DFT results

Crystal	Symmetry	Method	Maximum site-projected spin moment [μB]
RbMnVO4	R-3	DFT-r2SCAN	4.450